Computed values

Task: estimate the HSE06 result for the (B_Si–Siᵢ) defect complex in Si (charge 0, spin 1/2, about Cs symmetry, nucleus: Si with 4 Si at 2.34 to 2.35 Å, 3.48 Å from the atom with the most spin, mean of 2 alike) (remark: this charge is never the stable one; the isotropic part lacks core polarization).
Answer: ²⁹Si isotropic hyperfine coupling constant -27.3 MHz and anisotropic HF interaction constant b for ²⁹Si (defined by A∥ = a + 2b) -3.31 MHz

Task: estimate the r2SCAN on HSE06 geometries result for the (B_C–O_C) defect complex in 4H-SiC (4H polytype, charge 0, spin 1/2, on the hexagonal site of C and the quasi-cubic site of C, about Cs symmetry, nucleus: Si with 4 C at 1.86 to 1.89 Å, 2.9 Å from the atom with the most spin, mean of 2 alike) (remark: the isotropic part lacks core polarization).
Answer: ²⁹Si isotropic hyperfine coupling constant -42.6 MHz and anisotropic HF interaction constant b for ²⁹Si (defined by A∥ = a + 2b) -2.11 MHz

Task: estimate the DD-PBE0 on HSE06 geometries result for the (Al_Si–Oᵢ) defect complex in beta-Si₃N₄ (charge +1, spin 1, about C1 symmetry, nucleus: Si with 4 N at 1.72 to 1.74 Å, 3.49 Å from the atom with the most spin) (remark: the isotropic part lacks core polarization).
Answer: ²⁹Si isotropic hyperfine coupling constant 10.7 MHz and anisotropic HF interaction constant b for ²⁹Si (defined by A∥ = a + 2b) 0.20 MHz

Q: What does DD-PBE0 on HSE06 geometries give for the (F_O–Sn_Si) defect complex in alpha-quartz SiO₂ (charge 0, spin 1/2, about C1 symmetry, nucleus: Si with 4 O at 1.59 to 1.62 Å, 3.31 Å from the atom with the most spin) (remark: the isotropic part lacks core polarization)?
A: The ²⁹Si isotropic hyperfine coupling constant is -5.27 MHz and the anisotropic HF interaction constant b for ²⁹Si (defined by A∥ = a + 2b) is -1.31 MHz.

Q: What does DD-PBE0 on HSE06 geometries give for Cu on Si's site in Si2N2O (space group Cmc21) (charge -2, spin 1/2, about C1 symmetry, nucleus: Si with 1 O at 1.57 Å and 3 N at 1.74 to 1.75 Å, 3.02 Å from the atom with the most spin) (remark: the isotropic part lacks core polarization)?
A: The ²⁹Si isotropic hyperfine coupling constant is -8.63 MHz and the anisotropic HF interaction constant b for ²⁹Si (defined by A∥ = a + 2b) is -1.24 MHz.